Calculations on tetragonal Zr2IrNi3Si4 (zirconium iridium nickel silicide) (space group P-4m2) ((001) in-plane biaxial strain of +1%, no out-of-plane cell relaxation) with PET-OMat-S (machine-learned potential) yield an E_strain of 3.170 meV per atom and an average in-plane normal stress (+ tensile, − compressive) of 3.491 GPa. With DFT-PBEsol, we obtain for layered perovskite Sr2Nb2O7 (space group Cmc21) (ε = -2.4% along [001], all other strain components zero) an E_strain of 5.792 meV per atom and an applied uniaxial stress (σ > 0 for tension) of -5.397 GPa. Calculations on tetragonal Cr5Ir intermetallic (space group P4/mmm) (+3% (001) biaxial strain) with DFT-PBEsol (remark: doubtful) yield an E_strain of 22.61 meV per atom and an average in-plane normal stress (+ tensile, − compressive) of 9.662 GPa. Calculations on monoclinic Sn2Ge5Se3Te4 (space group Cm) ((100) in-plane biaxial strain of +3%, no out-of-plane cell relaxation) with DFT-r2SCAN yield an E_strain of 13.45 meV per atom and an average in-plane normal stress (+ tensile, − compressive) of 2.405 GPa. Calculations on tetragonal Mo5Ni4 intermetallic (space group I4/mmm) (-1% strain applied along the [110] axis) with PET-OMat-S (machine-learned potential) yield an E_strain of 0.784 meV per atom and an applied uniaxial stress (σ > 0 for tension) of -1.661 GPa. Calculations on orthorhombic Bi2GeO5 (space group Cmc21) (-2% (100) biaxial strain) with PET-OMAD-S (machine-learned potential) yield an E_strain of 3.767 meV per atom and an average in-plane normal stress (+ tensile, − compressive) of -2.336 GPa. Calculations on monoclinic Pb3GeO8 (space group P2) (-1.5% (001) biaxial strain) with DFT-PBEsol yield an E_strain of 4.189 meV per atom and an average in-plane normal stress (+ tensile, − compressive) of -3.380 GPa. With SevenNet-l3i5 (machine-learned potential), we obtain for tetragonal InPd6Te (indium palladium telluride) (space group P4/mmm) (+1% strain applied along the [110] axis) an E_strain of 0.484 meV per atom and an applied uniaxial stress (σ > 0 for tension) of 0.903 GPa. Calculations on tetragonal CdSe (cadmium selenide) (space group P42/mnm) (+3% (100) biaxial strain) with Stillinger-Weber (force field) yield an E_strain of 13.35 meV per atom and an average in-plane normal stress (+ tensile, − compressive) of 2.361 GPa. Calculations on hexagonal SrNiO3 (space group P63/mmc) (-3% strain applied along the [1-100] axis) with r²SCAN+rVV10 yield an E_strain of 6.205 meV per atom and an applied uniaxial stress (σ > 0 for tension) of -5.739 GPa. Calculations on tetragonal Zr3Au2In intermetallic (space group P4/mmm) (ε = +2% along [001], all other strain components zero) with r²SCAN-L (remark: doubtful) yield an E_strain of 3.952 meV per atom. Calculations on tetragonal Pb4SnSe3Te2 (space group I4mm) ((001) in-plane biaxial strain of +2%, no out-of-plane cell relaxation) with DFT-PBEsol yield an E_strain of 9.545 meV per atom and an average in-plane normal stress (+ tensile, − compressive) of 2.425 GPa.